First-principles data

| Crystal | System | Functional | Result |
|---|---|---|---|
| ThCr2Si2-type TbFe₂Ge₂(100) slab | 7.9 Å film | PET-OMat-S (machine-learned potential) | surface energy per unit area 1.55 J m-2 |
| wolframite-type InNbO₄(010) slab | 17.4 Å film | SCAN+rVV10 | ionization energy 7.28 eV |